DFT results

We ran LDA on a (110)-oriented surface of intermetallic Li$_2$CdTl in F$\bar{4}$3m, No. 216 (4.8 Å film) and found that its electronic density of states near the Fermi level (within about 0.2 eV) is 0.375 states/eV per atom.